Simulation summary

formula	system	method	remark	parent-crystal ΔE vs. bulk monoclinic (P21/c) [meV per cation]
a free-standing (001) film of 8 cation layers cut from polar orthorhombic (Pca21) ZrO2	polar axis c, bare, faces named by its polarization as cut	r2SCAN on r2SCAN+rVV10 geometries	not checked against measurements	50.0